Calculated properties

crystal, case, method, remark, result
amorphous In-Ga mixed oxide with a molar In-to-Ga ratio of 1:5, "Ga atom (bonded to 4 O; 3.37 Å from the defect) at an O vacancy (charge +2; the missing O was bonded to 3 Ga; nearest metals Ga at 2.2 Å, Ga at 2.3 Å, Ga at 2.3 Å, Ga at 3.4 Å and In at 3.4 Å)", LAK on r2SCAN geometries, such values missed their lab check; a learned potential made the glass, ⁷¹Ga quadrupolar coupling constant C_Q -11.5 MHz
"In-Ga-Zn oxide (amorphous, 1:2:1 metal atomic ratio)", "Ga atom (bonded to 4 O at 1.80 to 1.86 Å), defect-free, melt-quenched sample 8", HSE06 on r2SCAN geometries, such values missed their lab check; a learned potential made the glass, ⁷¹Ga quadrupolar coupling constant C_Q -14.8 MHz
amorphous Ga-Zn mixed oxide with a molar Ga-to-Zn ratio of 5:1, "Ga atom (bonded to 5 O; to 4 O without the defect; 3.10 Å from the defect) at an O vacancy with one H 2.9 Å away (charge -1; as H on metal; the missing O was bonded to 3 Ga; the metals nearest to the vacant site are Ga at 1.6 Å, Ga at 1.6 Å, Ga at 2.1 Å, Ga at 3.4 Å and Ga at 3.4 Å)", DFT (r2SCAN), such values missed their lab check; a learned potential made the glass; metals trap two of the electrons, ⁷¹Ga quadrupolar coupling constant C_Q -13.0 MHz; asymmetry parameter of the nuclear quadrupole interaction 0.89
amorphous In-Ga mixed oxide with a molar In-to-Ga ratio of 1:2, "Ga atom (bonded to 4 O at 1.79 to 1.91 Å), defect-free, melt-quenched sample 3", HSE06 on r2SCAN geometries, such values missed their lab check; a learned potential made the glass, ⁷¹Ga quadrupolar coupling constant C_Q -18.9 MHz
"In-Ga-Zn oxide (amorphous, 1:4:1 metal atomic ratio)", "Ga atom (bonded to 4 O; 3.26 Å from the defect) at interstitial H (charge +1; as a hydroxyl; nearest metals Ga at 2.3 Å, Ga at 2.6 Å, In at 2.7 Å, Zn at 3.0 Å and Ga at 3.2 Å)", HSE06 on r2SCAN geometries, such values missed their lab check; a learned potential made the glass, ⁷¹Ga quadrupolar coupling constant C_Q 12.7 MHz
"In-Ga-Zn oxide (amorphous, 2:3:1 metal atomic ratio)", "Ga atom (neighbours O at 1.84, 1.86, 1.87 and 1.94 Å; H at 1.89 Å; nearest metal In at 3.02 Å; 1.89 Å from the defect) at interstitial H (charge -1; as H on metal; nearest metals Ga at 1.9 Å, Ga at 2.0 Å, In at 2.0 Å, Zn at 2.6 Å and In at 3.3 Å)", LAK on r2SCAN geometries, such values missed their lab check; a learned potential made the glass; usually not the lowest form at this charge, ⁷¹Ga quadrupolar coupling constant C_Q 10.9 MHz; asymmetry parameter of the nuclear quadrupole interaction 0.56
amorphous In-Ga oxide (In:Ga = 1:1), "Ga atom (bonded to 4 O; 3.89 Å from the defect) at interstitial H (charge -1; as a hydroxyl; nearest metals Ga at 2.4 Å, In at 2.7 Å, In at 2.8 Å, Ga at 3.0 Å and Ga at 3.1 Å)", DFT (r2SCAN), "such values missed their lab check; a learned potential made the glass; it may ionize in a larger cell; metals trap two of the electrons, and in HSE06 such forms are almost never as stable as charge +1", ⁷¹Ga quadrupolar coupling constant C_Q -20.3 MHz; asymmetry parameter of the nuclear quadrupole interaction 0.82
Ga2O3 in the amorphous phase, "Ga atom (bonded to 4 O; to 5 O without the defect; 2.20 Å from the defect) at an O vacancy holding two H (charge +2; as one H on metal and a hydroxyl; the missing O was bonded to 3 Ga; nearest metals Ga at 1.8 Å, Ga at 1.8 Å, Ga at 2.3 Å, Ga at 2.9 Å and Ga at 3.3 Å)", HSE06 on r2SCAN geometries, such values missed their lab check; a learned potential made the glass, ⁷¹Ga quadrupolar coupling constant C_Q 15.0 MHz
amorphous Ga-Zn mixed oxide with a molar Ga-to-Zn ratio of 1:2, "Ga atom (bonded to 4 O and 1 H; to 4 O without the defect; 1.92 Å from the defect) at an O vacancy holding two H (charge +2; as one H on metal and a hydroxyl; the missing O was bonded to 2 Ga and 1 Zn; nearest metals Ga at 1.9 Å, Ga at 1.9 Å, Ga at 2.9 Å, Zn at 3.0 Å and Zn at 3.3 Å)", DFT (r2SCAN), such values missed their lab check; a learned potential made the glass, ⁷¹Ga quadrupolar coupling constant C_Q -8.1 MHz; asymmetry parameter of the nuclear quadrupole interaction 0.66
amorphous Ga-Zn mixed oxide with a molar Ga-to-Zn ratio of 1:1, "Ga atom (bonded to 4 O; 3.20 Å from the defect) at an O vacancy holding two H (charge +2; as one H on metal and a hydroxyl; the missing O was bonded to 2 Ga and 1 Zn; nearest metals Zn at 1.7 Å, Ga at 1.8 Å, Ga at 3.0 Å, Ga at 3.1 Å and Ga at 3.6 Å)", LAK on r2SCAN geometries, such values missed their lab check; a learned potential made the glass; includes a lasting rearrangement of the glass, ⁷¹Ga quadrupolar coupling constant C_Q -9.4 MHz
amorphous In-Ga mixed oxide with a molar In-to-Ga ratio of 2:1, "Ga atom (bonded to 4 O at 1.81 to 1.90 Å), defect-free, melt-quenched sample 6", HSE06 on r2SCAN geometries, such values missed their lab check; a learned potential made the glass, ⁷¹Ga quadrupolar coupling constant C_Q 20.1 MHz
amorphous In-Ga-Zn oxide (In:Ga:Zn = 1:3:6), "Ga atom (bonded to 4 O at 1.82 to 1.93 Å), defect-free, quenched sample 7", HSE06 on r2SCAN geometries, such values missed their lab check; a learned potential made the glass, ⁷¹Ga quadrupolar coupling constant C_Q 21.0 MHz
"In-Ga-Zn oxide (amorphous, 3:2:1 metal atomic ratio)", "Ga atom (bonded to 5 O; to 4 O without the defect; 2.32 Å from the defect) at an O vacancy with one H 6.8 Å away (charge +1; as H on metal; the missing O was bonded to 2 In, 1 Ga and 1 Zn; the metals nearest to the vacant site are Zn at 1.9 Å, In at 1.9 Å, Ga at 2.3 Å, In at 2.5 Å and In at 3.4 Å)", DFT (r2SCAN), such values missed their lab check; a learned potential made the glass; includes a lasting rearrangement of the glass, ⁷¹Ga quadrupolar coupling constant C_Q -24.2 MHz; asymmetry parameter of the nuclear quadrupole interaction 0.81
"In-Ga-Zn oxide (amorphous, 1:3:2 metal atomic ratio)", "Ga atom (bonded to 5 O; 3.01 Å from the defect) at an O vacancy (charge +2; the missing O was bonded to 3 Ga and 1 Zn; nearest metals Ga at 2.1 Å, Ga at 2.3 Å, Ga at 2.3 Å, Zn at 2.4 Å and Ga at 3.0 Å)", LAK on r2SCAN geometries, such values missed their lab check; a learned potential made the glass, ⁷¹Ga quadrupolar coupling constant C_Q -20.8 MHz
amorphous Ga-Zn mixed oxide with a molar Ga-to-Zn ratio of 1:5, "Ga atom (bonded to 4 O; 3.63 Å from the defect) at an O vacancy with one H 2.5 Å away (charge -1; as H on metal; the missing O was bonded to 1 Ga and 3 Zn; the metals nearest to the vacant site are Ga at 1.6 Å, Zn at 1.6 Å, Zn at 1.7 Å, Zn at 2.5 Å and Ga at 3.2 Å)", HSE06 on r2SCAN geometries, "such values missed their lab check; a learned potential made the glass; metals trap two of the electrons, and in HSE06 such forms are almost never as stable as charge +1", ⁷¹Ga quadrupolar coupling constant C_Q -19.0 MHz